Relaxed structures from a DFT study of the etch step *Ti + *OH + HBr(g) → *Ti-Br + H2O(g) (HBr turning OH into H2O, with its Br going to Ti; once the site has reacted with 1 HBr) on bare tetragonal SrTiO3(001), TiO2-ended

They can include metastable forms and reference structures, such as a clean host or a free molecule. Learned potentials proposed many of the starting structures, and made any amorphous part.

A slab (Br2O63Sr16Ti24), relaxed in r2SCAN+rVV10 with the first 40 atoms held:
105
Lattice="11.0046 0 0 0 11.0046 0 0 0 25" pbc="T T F"
O 1.368 1.44 6.019
O 4.113 1.425 6.011
O 6.871 1.44 6.019
O 9.615 1.425 6.011
O 1.376 4.192 6.007
O 4.133 4.176 6
O 6.878 4.192 6.007
O 9.636 4.176 6
O 1.368 6.943 6.019
O 4.113 6.928 6.011
O 6.871 6.943 6.019
O 9.615 6.928 6.011
O 1.376 9.694 6.007
O 4.133 9.679 6
O 6.878 9.694 6.007
O 9.636 9.679 6
Ti 2.747 2.672 6.094
Ti 8.249 2.672 6.094
Ti 5.495 5.42 6.092
Ti 10.997 5.42 6.092
Ti 2.747 8.175 6.094
Ti 8.249 8.175 6.094
Ti 5.495 10.922 6.092
Ti 10.997 10.922 6.092
Sr -0.001 2.709 7.84
Sr 5.502 2.709 7.84
Sr 2.739 5.46 7.839
Sr 8.241 5.46 7.839
Sr -0.001 8.211 7.84
Sr 5.502 8.211 7.84
Sr 2.739 10.963 7.839
Sr 8.241 10.963 7.839
O 5.492 0.015 7.94
O 10.994 0.015 7.94
O 2.755 2.787 7.94
O 8.258 2.787 7.94
O 5.492 5.518 7.94
O 10.994 5.518 7.94
O 2.755 8.29 7.94
O 8.258 8.29 7.94
O 1.495 1.309 9.806
O 6.967 6.796 9.791
O 6.973 1.311 9.86
O 4.234 1.481 9.91
O 9.718 1.488 9.889
Ti 2.696 2.7 9.912
Ti 8.232 2.694 9.884
O 1.309 4.062 9.913
O 6.805 4.064 9.909
O 9.556 4.226 9.92
Ti 5.473 5.477 9.885
Ti 10.956 5.465 9.889
O 1.472 6.805 9.867
O 4.218 6.978 9.897
O 9.721 6.976 9.883
Ti 2.699 8.223 9.876
Ti 8.203 8.21 9.888
O 1.313 9.547 9.886
O 6.807 9.559 9.874
O 4.056 9.731 9.932
Ti 5.459 10.98 9.885
O 4.059 4.224 9.999
O 9.554 9.711 10.024
Ti 10.978 10.984 10.012
O 5.572 0.002 11.834
O 0.164 0.139 11.835
O 8.252 2.718 11.85
O 0.013 5.551 11.837
O 8.088 8.086 11.84
O 2.731 8.24 11.848
Sr 8.223 0.015 11.913
O 2.64 2.613 11.908
Sr 10.959 2.727 11.947
Sr 5.508 2.751 11.885
Sr 8.231 5.466 11.896
Sr 2.708 5.559 11.888
O 5.594 5.602 11.858
Sr 10.98 8.244 11.864
Sr 5.428 8.3 11.875
Sr 2.712 10.986 11.907
O 9.589 9.561 13.409
Ti 5.413 0.021 13.678
O 9.724 1.292 13.74
O 4.184 1.38 13.668
Ti 8.161 2.747 13.703
Ti 2.851 2.96 13.738
O 1.447 4.138 13.684
O 4.198 4.144 13.734
O 6.928 4.088 13.747
O 9.695 4.104 13.748
Ti 10.908 5.519 13.684
Ti 5.497 5.635 13.687
Ti 8.128 8.231 13.675
Ti 2.622 8.292 13.694
O 4.148 9.649 13.734
O 1.367 9.663 13.728
O 6.94 1.349 13.804
O 1.418 6.901 13.798
O 4.171 6.878 13.758
O 9.661 6.862 13.762
O 6.908 9.577 13.77
O 6.917 6.82 13.935
Ti 10.711 10.791 14.056
Br 1.608 1.493 15.363
Br 10.163 10.161 16.356
